First-principles data

B2GP-PLYP-D3(BJ)//ωB97X-D3(BJ) predicts that the gas-phase dissociative electron attachment e⁻ + Co(MeCp)H → Co(MeCp) + H⁻ (remark: not checked against measurements) has a thermochemical threshold Eth(0 K) of 2.16 eV.
r2SCAN ΔSCF predicts that interstitial Si in α-quartz SiO2 in P3221 (charge +4, atom: O with 3 Si at 1.73 to 1.80 Å, 1.8 Å from the defect) (remark: such values missed their lab check; an unsure alignment) has an O 1s core-electron binding energy shift (ΔCEBE) relative to the pristine lattice of 5.38 eV and an initial-state contribution to the O 1s core-level shift relative to the perfect crystal of 5.68 eV.
B3LYP-D4/C-PCM with no outer waters predicts that aqueous-phase [Ru(OH)(H2O)5]+ (singlet state, octahedral geometry) has an O–H distance for the bond involving the most positive hydrogen atom of 0.971 Å, a zero-point vibrational energy (ZPVE) of 361.0 kJ mol⁻¹ and a ligancy of Ru of 6.
harmonic transition-state theory on r2SCAN+rVV10//rev-vdW-DF2 gives CH3O* → CH3* + O* on the Sc/Si-terminated ScSi(010) surface (lattice constants c < a < b) (remark: the same calculation in rev-vdW-DF2 missed its lab check on barriers; the program warned about an electronic state) a log10 of the reverse rate constant in s⁻¹ at 300 °C, per site at unit coverages of -8.3.
rev-vdW-DF2 predicts that Mg-doped Pd(111) (one substitutional dopant, site 4.5 Å below the surface) has a z(Mg) − z(top atoms of clean surface) of -4.50 Å, an off-center displacement of Mg of 0.01 Å, a distance between Mg and the closest Pd atom of 2.75 Å, an AIM atomic charge q_Mg of 1.54 e and a maximum host-atom displacement of 0.03 Å.
harmonic transition-state theory on r2SCAN+rVV10//rev-vdW-DF2 gives N2H4* → 2 NH2* on Br-precovered Mo(110) (3.6 Br/nm²) (slab area 1.12 × 10⁻¹⁴ cm² per cell) (remark: the same calculation in rev-vdW-DF2 missed its lab check on clean surfaces' barriers) a 200 °C forward rate constant, log10(k/s⁻¹) of 9.9, a 300 °C forward rate constant, log10(k/s⁻¹) of 10.5, a 400 °C forward rate constant, log10(k/s⁻¹) of 11.0 and a log10 of the reverse rate constant in s⁻¹ at 300 °C, per site at unit coverages of -13.9.
r2SCAN on HSE06 geometries predicts that interstitial H next to interstitial O in hexagonal La2O3 in P-3m1 (charge 0, spin 1/2, about Cs symmetry, nucleus: La with 7 O at 2.32 to 2.68 Å, 2.32 Å from the atom with the most spin) (remark: this charge is never the stable one) has a spin-up minus spin-down electron count in the atom's Voronoi cell of 0.028 electrons.
transition-state theory on PBEsol with r2SCAN+rVV10's prefactor predicts that one adsorbed Mo atom on a (111)-oriented Ir substrate compressed by 1.5% along both in-plane directions (remark: not checked against measurements) has a Γ_hop per path in the easiest direction at 25 °C of 3200 s⁻¹, a Γ_hop per path in the easiest direction at 100 °C of 210000 s⁻¹, a Γ_hop per path in the easiest direction at 250 °C of 2.5e+07 s⁻¹ and a Γ_hop per path in the easiest direction at 400 °C of 3.5e+08 s⁻¹.